HSE06 on r2SCAN+rVV10 geometries gives ZrO$_2$:La,Ge (antipolar Pbca, La = 6.25% of cations, Ge = 3.12% of cations, compensating V_O = 1.56% of O sites) (stress-free, Zr$_{29}$La$_2$GeO$_{63}$ SQS supercell, one configuration) (remark: not checked against measurements) a calculated bandgap (counting any defect levels) of 5.14 eV.
r²SCAN predicts that interstitial Cl in non-crystalline In-Ga oxide of metal ratio In:Ga = 1:5 (charge -1, as a chloride ion, with Cl bonded to In at 2.55 Å, Ga at 2.65 Å) (remark: a learned potential made the glass) has a highest harmonic frequency from a partial Hessian of the defect atoms only of 258 cm-1 and a net atomic charge of that Cl from Bader analysis of -0.69 e.
RPBE//rev-vdW-DF2 gives NiAl(110) slab with Al/Ni termination and an AlCl adsorbate layer (0.94 nm² surface supercell) (remark: not checked against measurements; lies above a mixture of thinner and denser layers in rev-vdW-DF2) an average chemisorption or physisorption energy per adsorbate at 3.2 per nm², negative if bound of -2.01 eV, an average chemisorption or physisorption energy per adsorbate at 4.3 per nm², negative if bound of -2.01 eV and an average chemisorption or physisorption energy per adsorbate at 5.3 per nm², negative if bound of -1.94 eV.
ωB97X-V predicts that the reactant complex of the gas-phase abstraction Ru(chd)(CO)3 + OH → Ru(cyclo[CH2CHCHCHCHCH])(CO)3 + H2O (doublet; chd: 1,3-cyclohexadiene) has a r(C–H) of the scissile bond of 1.10 Å, a Mayer bond order of the C–H bond broken in the reaction of 0.93, an oxygen–hydrogen distance for the bond that the reaction forms of 4.48 Å and an oxygen-hydrogen bond order from Mayer analysis for the bond that the reaction forms of 0.00.
PBE0-D3(BJ)//ωB97X-D3(BJ) predicts that the gas-phase dissociation CHCl2Br → CHClBr + Cl (remark: not checked against measurements) has an energy required to break the bond at T = 0 K of 3.09 eV.
rev-vdW-DF2 predicts that Si$_2$ on Ru(0001) (remark: this method missed its lab check; an adsorbate's atoms are at most weakly bonded to each other) has a reaction energy of formation from gaseous SiH$_4$ and gaseous H$_2$ of -2.35 eV.
HSE06 gives an arsenic atom occupying an oxygen lattice site in rhombohedral BaTiO$_3$ (R3m, #160) (remark: a charge may not be stable; not checked against measurements) a photoluminescence linewidth at 300 K for recombination of a valence-band hole with the defect in charge state -1 of 0.55 eV.
r2SCAN molecular dynamics predicts that the recoil ejection of GeCl from the surface of dimerized Ge(100) (2×1) with a single Cl chemisorbed on every dimer atom (single trajectory, recoil energy 6.496 eV, whole GeCl group kicked along the outward surface normal, 3 Ge–Ge bonds to the surface, group's Ge atom 2.03 Å below the topmost atom, 1.28 nm² cell, 0 K) has a peak restoring force F$_{max}$ on GeCl of 3.54 eV/Å, a Δz(GeCl) at peak force of 1.03 Å, a polar emission angle of GeCl on clearing the surface of 15 °, a lateral kinetic energy of GeCl as it clears the surface of 0.04 eV, a kinetic energy of GeCl in its center-of-mass frame as it clears the surface of 0.16 eV and a slab kinetic energy as GeCl clears the surface of 0.71 eV.
r2SCAN+rVV10 predicts that the reaction Si-H + H2 → Si-H + H2 of one molecule with one Si-H bond in a-SiC:H (42 at.% H, Si$_{40}$C$_{44}$H$_{60}$) (at one 1.47 Å bond picked for a low transition state, with the attacked Si bonded to 1 H and 3 C, and the leaving H to 1 Si, with the molecule beside it, before it reacts) (remark: the glass is a bond-switching model) has a Bader charge on Si at the site of attack of 2.72 e, a q$_{Bader}$(leaving H) of -0.67 e, a Bader charge on the attacking H atom of the molecule of 0.00 e and a transferred-H Bader charge of -0.01 e.
r2SCAN + spin-orbit coupling predicts that Pt2Mo-type VNi$_2$ (remark: not checked against measurements) has a specific Sharvin conductance, (001) plane of 0.591 ×10¹⁵ S/m², a specific Sharvin conductance, (100) plane of 1.49 ×10¹⁵ S/m², a specific Sharvin conductance, (010) plane of 1.14 ×10¹⁵ S/m², a specific Sharvin conductance, (110) plane of 1.37 ×10¹⁵ S/m², a specific Sharvin conductance, (101) plane of 1.42 ×10¹⁵ S/m² and a specific Sharvin conductance, (011) plane of 1.05 ×10¹⁵ S/m².
ωB97M-V//ωB97X-D3(BJ) predicts that the fragmentation of gas-phase Co(CO)(NO)(N$_2$)⁺ to N$_2$⁺ and neutral Co(CO)(NO) (remark: not checked against measurements; spin-contaminated) has a dissociation energy D_0 of 9.43 eV.
scalar-relativistic MP2 gives a free pair of neutral manganese and technetium atoms (lowest-energy state found, zero impact parameter, as a function of c.m. collision energy) (remark: not checked against measurements) a r$_{min}$ at 30 eV of 1.187 Å, a r$_{min}$ at 100 eV of 0.990 Å, a r$_{min}$ at 300 eV of 0.795 Å, a r$_{min}$ at 1000 eV of 0.596 Å and a r$_{min}$ at 3000 eV of 0.4147 Å.